rev-vdW-DF2 predicts that the reaction Ir(hfac)(CO)2* + H* → Ir(CO)2* + Hhfac* on Ir(100) (Hhfac: hexafluoroacetylacetone (enol), hfac: hexafluoroacetylacetonate) (remark: the saddle is only one stage's, and another may be higher; the barrier may be too low, as DFT didn't follow the whole path; DFT didn't follow the whole path) has an Ir-O separation at the saddle point for the dissociating bond of 3.22 Å, an O–H distance in the transition state, forming bond of 0.98 Å, an imaginary frequency of the transition state (magnitude, rigid slab) of 16 cm⁻¹, a transition-state net Bader charge of the adsorbate of -0.68 e and a zero-point vibrational energy correction to the forward reaction barrier of 0.09 eV.